Computed values

formula, space group, system, expt., method, result
trigonal Ga3As2Sb, #156, -, -, LDA, cell volume per atom 24.1 A^3/atom
rhombohedral Zn2SeTe, #160, -, "ZnSe0.5Te0.5 (alloy, F-43m): band gap 2.3 eV", HSE06, calculated band gap 1.47 eV
tetragonal calcium indium oxide (Ca3In2O6), #139, -, -, r2SCAN+D3(BJ), formation energy -2.43 eV atom⁻¹
B27 TiSi, -, under biaxial strain of -0.8% in the (100) plane, -, PBEsol, lowest Γ-point phonon frequency excluding acoustic modes (imaginary reported as negative) 173.1 1/cm